| formula | symmetry | functional | result |
|---|---|---|---|
| Pb3ZrTi2O9 | Pmm2 | r2SCAN | calculated derivative of the energy gap with respect to ln V 1.21 eV; dE_g/dP -17.1 meV per GPa; calculated volume deformation potential of the minimum direct band gap 0.78 eV |
| orthorhombic sodium tantalum oxide | #62 | r2SCAN | calculated derivative of the energy gap with respect to ln V -5.18 eV; dE_g/dP 38.9 meV per GPa; calculated volume deformation potential of the minimum direct band gap -5.32 eV |
| Cu1 F4 Sr1 | #140 | r2SCAN+U | calculated derivative of the energy gap with respect to ln V -0.82 eV; dE_g/dP 11.1 meV per GPa; calculated volume deformation potential of the minimum direct band gap -0.90 eV; relative gain in the moments on expanding the lattice by 1% in volume 0.04 % |
| orthorhombic perovskite CaCrO3 | - | r2SCAN+U | calculated derivative of the energy gap with respect to ln V 0.21 eV; dE_g/dP -1.1 meV per GPa; calculated volume deformation potential of the minimum direct band gap -0.09 eV; relative gain in the moments on expanding the lattice by 1% in volume 0.56 % |
| BaMg6O(PO4)4 | R-3m | r2SCAN | calculated derivative of the energy gap with respect to ln V -4.98 eV; dE_g/dP 39.0 meV per GPa; calculated volume deformation potential of the minimum direct band gap -5.05 eV |
| Ca1 O6 Si1 Te1 | #149 | r2SCAN | calculated derivative of the energy gap with respect to ln V -4.69 eV; dE_g/dP 40.2 meV per GPa; calculated volume deformation potential of the minimum direct band gap -5.52 eV |
| chalcopyrite silver indium ditelluride | - | r2SCAN | calculated derivative of the energy gap with respect to ln V -2.27 eV; dE_g/dP 54.5 meV per GPa; calculated volume deformation potential of the minimum direct band gap -2.27 eV |
| orthorhombic bismuth metasilicate | #36 | r2SCAN | calculated derivative of the energy gap with respect to ln V -1.35 eV; dE_g/dP 18.0 meV per GPa; calculated volume deformation potential of the minimum direct band gap -1.35 eV |
| β-Ga2O3 | C2/m | r2SCAN | calculated derivative of the energy gap with respect to ln V -8.12 eV; dE_g/dP 44.8 meV per GPa; calculated volume deformation potential of the minimum direct band gap -8.30 eV |